Computed values

* a-InGaZnO4 model prepared by cooling at 270 K/ps, O atom (bonded to 2 In, 1 Ga and 1 Zn at 1.90 to 2.23 Å), pristine structure from quench run 1: r2SCAN (remark: such values missed their lab check; a learned potential made the glass) NQCC C_Q for ¹⁷O 2.23 MHz, EFG asymmetry parameter η 0.76